With DFT (r2SCAN), we obtain for MgGe$_{2}$SnSe$_{4}$ (#65) a computed energy band gap of 0.2 eV. Calculations on the (110) surface plane of Pd$_{3}$Sc$_{2}$Y (#123) (7.1 Å thin film) with DFT-PBEsol yield a computed energy band gap of 0.0 eV. With BEEF-vdW, we obtain for the (110) surface plane of Sn$_{2}$Au$_{2}$CuAg (#67) (10.6 Å thin film) a WF of 4.5 eV. Calculations on the (100) surface plane of TlSbO$_{4}$ (#65) (13.7 Å thin film) with DFT (r2SCAN) yield a WF of 7.4 eV. With hybrid DFT (HSE06), we obtain for a (10-10) film of Sn$_{2}$Ir$_{2}$Mg (~12 Å thick, indexed on the ordered crystal's axes, outermost Ir replaced by Pt) a density of states within about 0.2 eV of the Fermi energy of 0.335 states/eV per atom. Calculations on the (10$\bar{1}$0) surface plane of InIrHf (#189) (15.5 Å thin film) with vdW-DF3-opt1 yield a WF of 4.4 eV. Calculations on a neutral copper monovacancy in Zn$_{4}$CuMg$_{5}$ (#123) (40 atoms per supercell, pure elements as reference) with hybrid DFT (HSE06) (remark: doubtful: it includes the strain energy of another functional's geometry) yield a formation energy of 0.5 eV. Calculations on the (100) surface of Cs2OsCl5Br (I4mm) (7.3 Å film) with hybrid DFT (HSE06) yield a computed energy band gap of 1.6 eV. With GW (G0W0 from r2SCAN), we obtain for CuLaMgP$_{2}$ (#156) a computed energy band gap of 0.9 eV. Calculations on NiSrTeO$_{6}$ (#149) with r2SCANh yield a computed maximum gap around the Fermi energy of 2.745 eV and a computed energy of the lowest unoccupied state relative to the highest occupied state of 2.745 eV. With hybrid DFT (HSE06), we obtain for neutral interstitial hydrogen in Pt$_{14}$MoV (#123) (32 atoms per supercell, pure elements as reference) (remark: doubtful: it includes the strain energy of another functional's geometry) a formation energy of 0.3 eV. Calculations on the (010) surface plane of Ni$_{4}$Pt$_{3}$ (#71) (8.9 Å thin film) with WC yield a density of states within about 0.2 eV of the Fermi energy of 1.570 states/eV per atom, a spin polarisation near the Fermi level of -62.63 % and a maximum site-projected spin moment of 0.826 μB. Calculations on Ag substituting for Pt in Hf6PtGe2 (P31m) (1 in 6) with hybrid DFT (HSE06) (remark: doubtful: it includes the strain energy of another functional's geometry) yield a ΔE$_{sub}$ of 3.1 eV. Calculations on a substitutional yttrium dopant in gold (Au) (#229) (1 out of 32) with SOGGA (remark: doubtful) yield a ΔE$_{sub}$ of -2.5 eV. Calculations on a neutral mercury monovacancy (site 1 of 2) in ZnHg$_{2}$Se$_{3}$ (#156) (24 atoms per supercell, pure elements as reference) with DFT (r2SCAN) yield a formation energy of 2.0 eV. With HSEsol, we obtain for tetragonal pentavanadium trisilicide a density of states within about 0.4 eV of the Fermi energy of 0.478 states/eV per atom.